{"compound": "In4As3Se", "space_group": "Pm-3m", "method": "r²SCAN+rVV10", "density [g/cm^3]": 6.90, "ΔE vs. competing phases [meV per atom]": 125, "E_coh [eV per atom]": 3.12, "total density of states (TDOS) at EF [per eV per atom]": 0.30}
{"compound": "Au12Bi16La11Sb", "space_group": "#81", "method": "DFT (PBEsol)", "total magnetic moment per atom [μ_B/atom]": 0.00}